Computed values

formula; space group; case; theory; fluorine adsorption energy calculated with the RPBE functional [eV]
Zr2CN(10-14) slab; R-3m; slab: large; RPBE; -1.437
L21 Co2MnAl(110) slab; -; slab: large; RPBE; -0.741